Simulation summary

Y4CdAuZn2 (Pmm2, No. 25), 1/1 superlattice by PBEsol => average DOS within approximately ±0.4 eV of the Fermi level 0.842 states/eV per atom
Mn2B (I4/mcm, No. 140) by PBEsol+SOC => average DOS within approximately ±0.4 eV of the Fermi level 0.976 states/eV per atom
Ta2Te2Se3S3 (C2, No. 5), 2/2 superlattice by r2SCAN => average DOS within approximately ±0.4 eV of the Fermi level 0.294 states/eV per atom
Sr2AgPdAu8 (P-6m2, No. 187), 1/1 superlattice by HSE06 (remark: doubtful) => average DOS within approximately ±0.4 eV of the Fermi level 0.280 states/eV per atom
CaPd2GeSi (P4/nmm, No. 129) by MS-PBEl => average DOS within approximately ±0.4 eV of the Fermi level 0.470 states/eV per atom
BaAuSn (Pnma, No. 62) by r2SCAN => average DOS within approximately ±0.4 eV of the Fermi level 0.573 states/eV per atom
Nb2Fe (I4/mcm, No. 140) by MS-PBEl => average DOS within approximately ±0.4 eV of the Fermi level 1.094 states/eV per atom
WC-type MoN (P-6m2, No. 187) by MGGAC => average DOS within approximately ±0.4 eV of the Fermi level 0.573 states/eV per atom